According to PBEsol on r²SCAN+rVV10 geometries, the perovskite polymorph of CaZrO3 (biaxially strained (110) film, ε = +2%, Pnma structure, pseudocubic axes apc ≤ bpc) (remark: not checked against measurements) has a site-averaged aa component of the O Born effective charge tensor of -2.77 e, a site-averaged b-axis Born effective charge of oxygen of -2.77 e and a ⟨Z*cc⟩ of O of -2.69 e.

According to PBEsol on r²SCAN+rVV10 geometries, anatase TiO2 with scandium replacing 3 of the titanium atoms and 1 scandium interstitial in every 16 formula units (stress-free P1 structure, lowest-energy arrangement identified, parent anatase axes, a ≤ b) (remark: not checked against measurements) has a site-averaged aa component of the O Born effective charge tensor of -3.06 e, a site-averaged b-axis Born effective charge of oxygen of -2.91 e and a ⟨Z*cc⟩ of O of -2.68 e.

According to PBEsol on r²SCAN+rVV10 geometries, perovskite SrTiO3 with 1 La for Sr and 1 Al for Ti in 4 formula units (lowest arrangement found, (110) film at -2% biaxial strain, space group Pm, pseudocubic axes a ≤ b) (remark: not checked against measurements; for one orientation of the dopants; its symmetry isn't settled) has a site-averaged aa component of the O Born effective charge tensor of -2.95 e, a site-averaged b-axis Born effective charge of oxygen of -2.95 e and a ⟨Z*cc⟩ of O of -2.94 e.

At the PBEsol on r²SCAN+rVV10 geometries level, a (001) superlattice of rutile TiO2 and SiO2 (7 and 1 cation planes in turn, stress-free, space group C2/m, the ideal rutile cell's axes a ≤ b) (remark: not checked against measurements) shows a site-averaged aa component of the O Born effective charge tensor of -2.90 e, a site-averaged b-axis Born effective charge of oxygen of -2.90 e and a ⟨Z*cc⟩ of O of -3.50 e.

At the PBEsol on r²SCAN+rVV10 geometries level, an anatase TiO2 supercell of 16 formula units with 1 Ta substituting for Ti and 1 N for O (lowest-energy configuration found, zero stress, space group Pm, axes of the ideal anatase cell with a ≤ b) (remark: not checked against measurements) shows a site-averaged aa component of the O Born effective charge tensor of -3.33 e, a site-averaged b-axis Born effective charge of oxygen of -3.21 e, a ⟨Z*cc⟩ of O of -2.86 e, a site-averaged aa component of the N Born effective charge tensor of -1.14 e, a site-averaged b-axis Born effective charge of nitrogen of -6.75 e and a ⟨Z*cc⟩ of N of -3.45 e.

According to PBEsol on r²SCAN+rVV10 geometries, anatase TiO2 with 2 Al for Ti and 2 interstitial Li in 8 formula units (lowest arrangement found, stress-free, space group P-4m2, the ideal anatase cell's axes a ≤ b) (remark: not checked against measurements) has a site-averaged aa component of the O Born effective charge tensor of -2.97 e, a site-averaged b-axis Born effective charge of oxygen of -2.97 e, a ⟨Z*cc⟩ of O of -2.48 e, a site-averaged aa component of the Li Born effective charge tensor of 1.06 e, a site-averaged b-axis Born effective charge of lithium of 1.06 e and a ⟨Z*cc⟩ of Li of 1.24 e.

According to PBEsol on r²SCAN+rVV10 geometries, the perovskite polymorph of TbScO3 (orthorhombic Pnma, fully relaxed, pseudocubic setting with a ≤ b ≤ c) (remark: not checked against measurements) has a site-averaged aa component of the O Born effective charge tensor of -2.70 e, a site-averaged b-axis Born effective charge of oxygen of -2.70 e and a ⟨Z*cc⟩ of O of -2.47 e.

At the PBEsol on r²SCAN+rVV10 geometries level, a (001) superlattice of anatase TiO2 and SiO2 (1 and 1 cation planes in turn, stress-free, space group I-4m2, the ideal anatase cell's axes a ≤ b) (remark: not checked against measurements) shows a site-averaged aa component of the O Born effective charge tensor of -2.38 e, a site-averaged b-axis Born effective charge of oxygen of -2.38 e and a ⟨Z*cc⟩ of O of -2.21 e.